DFT results

Q: What does DFT (r2SCAN) give for non-crystalline Fe-B-Co-Ni (20 at.% B, 13 at.% Co and 12 at.% Ni, balance Fe) (remark: a learned potential made the glass)?
A: The density is 7.633 g/cm³, the mean coordination is 12.1, the mean bond length is 2.451 Å and the formation energy is 0.0112 eV/atom.

Task: estimate the r2SCAN+rVV10 result for amorphous Ge47Sb15Se38 (remark: a learned potential made the glass).
Answer: density 5.062 g/cm³, Young's modulus 36.0 GPa, mean coordination 3.14, mean bond length 2.537 Å and formation energy -0.0444 eV/atom